Simulation summary

Within PBE, Sn2Pb3Si3 [R3m] (-2% biaxial strain in the (0001) plane) (remark: doubtful: the k-mesh, or the interpolation on it, may be too coarse) is found to have a density of states within about 0.2 eV of the Fermi level of 0.141 states/eV per atom.
PtNiSi2 [P4mm] (+3% uniaxial strain along [100]) was studied in r2SCAN+rVV10, where its density of states within about 0.2 eV of the Fermi level equals 0.247 states/eV per atom, its mean Fermi velocity equals 5.767 10⁵ m/s, its energy relative to the unstrained cell equals 3.131 meV/atom and its uniaxial stress, positive in tension equals 2.681 GPa.
Within LDA, TaPF [P3m1, No. 156] (+2% uniaxial deformation along [1-100]) is found to have a density of states within about 0.2 eV of the Fermi level of 0.685 states/eV per atom, a mean Fermi velocity of 3.564 10⁵ m/s, an energy relative to the unstrained cell of 2.820 meV/atom and a uniaxial stress, positive in tension of 2.743 GPa.
Within rSCAN, CoNi [P6_3/mmc, No. 194] is found to have a density of states within about 0.2 eV of the Fermi level of 0.991 states/eV per atom, a mean Fermi velocity of 3.460 10⁵ m/s, a spin polarisation near the Fermi level of -72.65 % and a largest spin moment on one atom of 1.866 μB. When CoNi (Fm-3m) is measured, the ordered moment is 1.8 μB (for Co, neutron diffraction).
Ti4Al2CN [P-3m1, No. 164] was studied in vdW-DF-C09, where its density of states within about 0.2 eV of the Fermi level equals 0.459 states/eV per atom.
Mn2Sb [P4/nmm, No. 129] (NM calculation) was studied in LAK, where its density of states within about 0.2 eV of the Fermi level equals 1.051 states/eV per atom.
Mn3GaN [Pm-3m, No. 221] was studied in PBEsol, where its density of states within about 0.2 eV of the Fermi level equals 0.667 states/eV per atom, its spin polarisation near the Fermi level equals -27.93 %, its largest spin moment on one atom equals 0.975 μB, its Drude plasma energy (mean over directions) equals 3.575 eV and its resistivity times mean free path, ρλ (mean over directions) equals 11.03 10⁻¹⁶ Ω m². As measured, it has an ordered moment of 2.34 μB (cubic, for Mn, 4.2 K).
AuIn2 [Fm-3m] was studied in PBEsol, where its density of states within about 0.2 eV of the Fermi level equals 0.349 states/eV per atom, its mean Fermi velocity equals 11.35 10⁵ m/s, its shear modulus (Hill average) equals 22.00 GPa, its Young's modulus (Hill average) equals 59.72 GPa, its elastic constant C11 equals 94.27 GPa and its elastic constant C12 equals 57.23 GPa.
Co2NiSi6 [P-3m1, No. 164] (P = 12 GPa) was studied in PBEsol, where its density of states within about 0.2 eV of the Fermi level equals 0.206 states/eV per atom.
Within PBEsol, PdCoGaAl [P4mm, No. 99] (P = 4 GPa) is found to have a density of states within about 0.2 eV of the Fermi level of 0.457 states/eV per atom, a mean Fermi velocity of 5.205 10⁵ m/s, a spin polarisation near the Fermi level of 13.41 % and a largest spin moment on one atom of 0.460 μB.
TaNb3As2N2 [Pmm2, No. 25] was studied in rSCAN, where its density of states within about 0.2 eV of the Fermi level equals 0.142 states/eV per atom.
MnCo6Pt [P4/mmm, No. 123] was studied in r²SCAN (remark: doubtful), where its density of states within about 0.2 eV of the Fermi level equals 0.990 states/eV per atom, its spin polarisation near the Fermi level equals -46.19 % and its largest spin moment on one atom equals 3.573 μB.
Within PBE, TiTaAl4 [Amm2] (+2% biaxial strain in the (010) plane) is found to have a density of states within about 0.2 eV of the Fermi level of 0.455 states/eV per atom, an energy relative to the unstrained cell of 8.935 meV/atom and a mean in-plane stress, positive in tension of 4.223 GPa.
Li3NbAs2Cl2 [Fmm2] (at 3 GPa) was studied in PBEsol (remark: doubtful), where its density of states within about 0.2 eV of the Fermi level equals 0.361 states/eV per atom.
Within PBEsol, AuAg2PdIn [R3m] (-3.6% biaxial strain in the (0001) plane) is found to have a density of states within about 0.2 eV of the Fermi level of 0.315 states/eV per atom, an energy relative to the unstrained cell of 23.66 meV/atom and a mean in-plane stress, positive in tension of -6.793 GPa.
ZrIr3Si3Ge [Pm, No. 6] was studied in PBEsol, where its density of states within about 0.2 eV of the Fermi level equals 0.316 states/eV per atom.
Hg2O [Pn-3m, No. 224] was studied in PBE+U (remark: doubtful), where its density of states within about 0.2 eV of the Fermi level equals 0.340 states/eV per atom.
Within LAK, HgZn2PAs [P4mm] is found to have a density of states within about 0.2 eV of the Fermi level of 0.419 states/eV per atom.
Within PBEsol, IrNiSi [F-43m, No. 216] is found to have a density of states within about 0.2 eV of the Fermi level of 0.810 states/eV per atom and a mean Fermi velocity of 3.627 10⁵ m/s.
Within PBE, TiTaSi4 [F222, No. 22] is found to have a density of states within about 0.2 eV of the Fermi level of 0.261 states/eV per atom.
Within LAK, MnFePtPd5 [Pmmm, No. 47] (in the unit cell of MnFePtNi5) is found to have a density of states within about 0.2 eV of the Fermi level of 0.456 states/eV per atom, a spin polarisation near the Fermi level of -27.37 % and a largest spin moment on one atom of 3.842 μB.
Within PBEsol, CSi5 [P3m1, No. 156] is found to have a density of states within about 0.2 eV of the Fermi level of 0.133 states/eV per atom, a shear modulus (Hill average) of 56.92 GPa, a Young's modulus (Hill average) of 144.0 GPa, an elastic constant C11 of 157.4 GPa, an elastic constant C12 of 53.57 GPa and an elastic constant C13 of 65.48 GPa.
Within LDA, Zr2CS MAX phase is found to have a density of states within about 0.2 eV of the Fermi level of 0.194 states/eV per atom.
Sb3InO4Se2 [Amm2, No. 38] (P = 8 GPa) was studied in LAK, where its density of states within about 0.2 eV of the Fermi level equals 0.036 states/eV per atom.